formula  symmetry  case  theory  remark  surface energy [J/m2]
(11-1) HgGeSe surface  No. 11  -  r2SCAN+rVV10  perhaps lowered by a distortion  0.38
(011) Zn3Ge2Se4S3 surface  No. 20  -  r²SCAN  -  0.49
(101) LiLaPd6B surface  No. 131  -  r²SCAN  -  1.28
(210) Li3Sn surface  No. 225  -  r²SCAN  -  0.75
(001) Ru2Ir3B3 surface  No. 38  -  r²SCAN  -  2.07
(110) BiHf7Si7BO32 surface  No. 111  -  r2SCAN+rVV10  -  1.31
(001) Na2Zr6Ta3C6O6 surface  No. 12  -  r²SCAN  -  0.58
(110) zinc-blende cobalt mononitride surface  -  -  r²SCAN  -  1.50
(012) ordered Mg0.25Zn1.75ScTi2TaO10 surface  No. 3  -  r²SCAN  -  0.92
(110) Ti2Co2GeTe surface  No. 122  spin polarisation off  r²SCAN  -  1.94
(3-2-12) Pd20Te7 surface  No. 148  -  r²SCAN  -  0.88
(102) CdAl2SnAs4 surface  No. 82  -  r²SCAN  -  0.70
manganese molybdate (MnMoO4)  No. 12  (111) surface  r2SCAN+U  -  0.51
PbIn16Se7S16  C2  (10-1) surface  r²SCAN  -  0.37
(201) OsPd11Au4Sn16 surface  No. 12  -  r²SCAN  -  0.92
(001) NbPtAl surface  No. 63  -  r²SCAN  -  2.35
(001) Ba3NTe surface  No. 74  -  r²SCAN  -  0.22
(105) Ni2Pd2Pt5 surface  No. 139  -  r²SCAN  -  1.88
(100) PbCdBr4 surface  No. 13  -  r2SCAN+rVV10  -  0.09
(411) Pt8Al surface  No. 139  -  r²SCAN  -  1.85
(121) ordered GaSe0.5S0.5 surface  No. 31  -  r2SCAN+rVV10  -  0.68
(100) B5AsP4 surface  No. 20  -  r2SCAN+rVV10  may be polar  2.58
LiSn2O3(OH)3  Pnma  (010) surface  r2SCAN+rVV10  -  0.95
(11-1) BaGa4O7 surface  No. 15  -  r²SCAN  perhaps lowered by a distortion  1.07
(311) Y2FeIr5B2 surface  No. 127  -  r²SCAN  -  1.97
(120) Be2SiS2Cl4 surface  No. 72  -  r²SCAN  -  0.03
(001) Rb2Ge2SiO7 surface  No. 4  -  r2SCAN+rVV10  -  0.56
Nb2V2N5  I41/a  (310) surface  r²SCAN  -  1.40
(110) Ti6Fe7Al16 surface  No. 225  -  r²SCAN  -  1.85
(001) YPt2Cu7Au3 surface  No. 44  -  r²SCAN  -  1.38
BeS  P21  (20-1) surface  r²SCAN  -  0.86
(101) CsThCuPo3 surface  No. 62  -  r2SCAN+rVV10  -  0.25